DFT results

Formula; System; Theory; Remark; E_B(O 1s) (adsorbate-free surface E_vac = 0, calibrated to one experimental line) [eV]; O 1s relative binding energy (substrate line set to zero) [eV]
(101)-oriented α-cristobalite SiO2 with a single-silanol surface concentration of 4.9 × 10¹⁴ cm⁻²; "O atom (in a molecule with no bond to the surface; bonded to H and C; accepting 2 H bonds from O, donating an H bond to O) of intact adsorbed MeOH, adsorbate coverage of 0.61 per nm²"; HSE06 ΔSCF on r²SCAN+rVV10 geometries; its lab check passed, but had no case like this; 539.12; 1.17
hydroxylated monoclinic HfO2(-111), with 2.3 terminal OH and 2.3 bridging OH per nm²; O atom (bonded to C and Si, and to Hf of the surface) of intact adsorbed (3-aminopropyl)triethoxysilane, coverage 0.76 per nm²; PBEsol ΔSCF on r²SCAN+rVV10 geometries; "its lab check passed, but had no case like this; partly dissociated, with a bond stretched by over 18%; a bond of the surface opens"; 536.48; 1.13
bare α-Al2O3 (0001) substrate; O atom (bonded to H and C, and to Al of the surface) of intact adsorbed EtOH, adsorbate coverage of 0.73 per nm²; PBEsol ΔSCF on r²SCAN+rVV10 geometries; -; 539.87; 4.41